First-principles data

In3Al2PSb4 (C2) by MACE-MPA-0+D3(BJ) (machine-learned potential) -> lowest optical phonon frequency at Γ (imaginary shown as negative) 55.74 cm^-1
Cu3Bi (I4/mmm) by HSE06 -> lowest optical phonon frequency at Γ (imaginary shown as negative) 53.47 cm^-1
Zr3Pd5 (P4/mmm) by PBEsol -> lowest optical phonon frequency at Γ (imaginary shown as negative) 58.68 cm^-1
BAl3AsSb3 (P3m1) by PET-OMat-S (machine-learned potential) -> lowest optical phonon frequency at Γ (imaginary shown as negative) 37.29 cm^-1
Ba6NiAu (P-31c) by PBEsol -> lowest optical phonon frequency at Γ (imaginary shown as negative) 26.21 cm^-1
UReB3 (P63/mmc), +3.6% biaxial strain in the (0001) plane, other dimensions held by SevenNet-l3i5 (machine-learned potential) -> lowest optical phonon frequency at Γ (imaginary shown as negative) 87.40 cm^-1
Sc5RhZn4 (P4/mmm) by SevenNet-l3i5 (machine-learned potential) -> lowest optical phonon frequency at Γ (imaginary shown as negative) 48.41 cm^-1
K2NbVS4 (P-6m2) by PBEsol -> lowest optical phonon frequency at Γ (imaginary shown as negative) 56.43 cm^-1
Pb2SnTiO6 (P4mm) by PBEsol -> lowest optical phonon frequency at Γ (imaginary shown as negative) 28.04 cm^-1
SnBiSe3 (R-3) by PET-OMAD-S+D3(BJ) (machine-learned potential) -> lowest optical phonon frequency at Γ (imaginary shown as negative) 29.38 cm^-1
Ti4PtNiAl6 (Imm2) by MACE-MPA-0 (machine-learned potential) -> lowest optical phonon frequency at Γ (imaginary shown as negative) 77.59 cm^-1
Ir3Te2 (R32) by PET-OMat-S (machine-learned potential) -> lowest optical phonon frequency at Γ (imaginary shown as negative) 84.47 cm^-1
VMnIrRh (Pmmm) by PET-OMat-S (machine-learned potential) -> lowest optical phonon frequency at Γ (imaginary shown as negative) 117.6 cm^-1
Fe6In2N (P4/mmm) by PET-OMat-S (machine-learned potential) -> lowest optical phonon frequency at Γ (imaginary shown as negative) 92.49 cm^-1
Ba7In3O2 (Cmmm) by SevenNet-l3i5 (machine-learned potential) -> lowest optical phonon frequency at Γ (imaginary shown as negative) 28.03 cm^-1
NiCu5Al4 (P3m1) by SevenNet-l3i5 (machine-learned potential) -> lowest optical phonon frequency at Γ (imaginary shown as negative) 37.33 cm^-1